Q: What does transition-state theory with Eckart tunneling on r2SCAN-D4//ωB97X-D3(BJ) give for the protolytic elimination of HF from TaF4I + HI to form TaF3I2 in the gas phase (remark: the same calculation in ωB97M-V missed its lab check on rates)?
A: The log10 of the bimolecular rate constant in cm³/(molecule·s) at 100 °C (high-pressure limit) is -17.8, the log10 of the bimolecular rate constant in cm³/(molecule·s) at 200 °C (high-pressure limit) is -16.9, the log10 of the bimolecular rate constant in cm³/(molecule·s) at 300 °C (high-pressure limit) is -16.3 and the log10 of the bimolecular rate constant in cm³/(molecule·s) at 400 °C (high-pressure limit) is -15.8.